In2AlGa2As5 (space group P1)
functional: PBEsol
enthalpy of formation: -0.28 eV/atom

NaCl-type InTe
functional: rVV10
enthalpy of formation: -0.31 eV/atom
observed: InTe (I4/mcm): formation enthalpy -17.2 kcal/mol (298 K)

YNi4B (space group P6/mmm)
functional: SevenNet-l3i5 (machine-learned potential)
enthalpy of formation: -0.50 eV/atom

Cd3TeSSe (space group Cm)
functional: PBE+D3(BJ)
enthalpy of formation: -0.51 eV/atom

MnCoNi2 (space group Pmmm)
functional: PBE
remark: doubtful
enthalpy of formation: -0.01 eV/atom

TlAg3 (space group Fm-3m)
functional: MACE-MPA-0 (machine-learned potential)
enthalpy of formation: 0.10 eV/atom

WMo2AlN4 (space group Cm)
functional: PET-OMat-S (machine-learned potential)
enthalpy of formation: -0.44 eV/atom

TiC2O6 (space group C222)
functional: PBEsol
enthalpy of formation: -1.58 eV/atom

Zr4CN (space group Cmmm)
functional: PET-MAD-S 1.6 (machine-learned potential)
enthalpy of formation: -1.09 eV/atom

NbW2CrP2 (space group P4mm)
functional: PBE
enthalpy of formation: -0.27 eV/atom

InGaSSe (space group R3m)
functional: r2SCAN+D4
remark: doubtful: it includes the strain energy of another functional's geometry
enthalpy of formation: -0.70 eV/atom

Hf2PbSiO8 (space group I-4m2)
functional: PBEsol
remark: doubtful
enthalpy of formation: -2.62 eV/atom